Computed values

orthorhombic Ir₂Pt (Immm)
functional: r2SCAN
mean Bader charge (Ir): 0.07 e
mean Bader charge (Pt): -0.14 e

rhombohedral LaTi₂Zn₉ (R3̄m)
functional: r2SCAN
mean Bader charge (La): 1.33 e
mean Bader charge (Ti): 1.11 e
mean Bader charge (Zn): -0.40 e

Y2Ni2Ir2P3 (I-4m2)
functional: r2SCAN
mean Bader charge (Y): 1.79 e
mean Bader charge (Ni): -0.23 e
mean Bader charge (Ir): -0.52 e
mean Bader charge (P): -0.69 e

rhombohedral Mg₃Cd(CO₃)₄ (R32)
functional: r2SCAN
mean Bader charge (Mg): 1.78 e
mean Bader charge (Cd): 1.44 e
mean Bader charge (C): 2.41 e
mean Bader charge (O): -1.37 e

cubic Rb₆SrCl₈ (Fm3̄m)
functional: r2SCAN+rVV10
mean Bader charge (Rb): 0.86 e
mean Bader charge (Sr): 1.61 e
mean Bader charge (Cl): -0.85 e

monoclinic Rb₂Ge₃P₃ (C2/m)
functional: r2SCAN+rVV10
mean Bader charge (Rb): 0.77 e
mean Bader charge (Ge): 0.36 e
mean Bader charge (P): -0.88 e

YWO4 (Cmmm)
functional: r2SCAN+U
mean Bader charge (Y): 2.29 e
mean Bader charge (W): 2.89 e
mean Bader charge (O): -1.29 e

orthorhombic TaNb₁₂Au₃ (Pmmm)
functional: r2SCAN
mean Bader charge (Ta): -0.43 e
mean Bader charge (Nb): 0.49 e
mean Bader charge (Au): -1.81 e